Pd4S in P-421c, No. 114, (100)-oriented surface, 5.1 Å thick film by PBEsol => mean NN distance 2.265 angstrom, distance between the top and bottom atomic planes of the slab 4.223 angstrom, minimum interatomic distance 2.253 angstrom
In, (10-11)-oriented film, thickness of about 12 Å, with substitution of the outermost In by Sb by BLYP => work function φ 3.96 eV
L10 NiCu in P4/mmm, No. 123, (110)-oriented surface, 3.5 Å thick film by SevenNet-0 (machine-learned potential) => E_surf 1.85 J/m^2
CaHF in F-43m, No. 216, La_Ca center, 1 out of 8 by WC => net spin magnetization integrated over the cell 1 Bohr magnetons, max. atomic spin moment ms 0.258 Bohr magnetons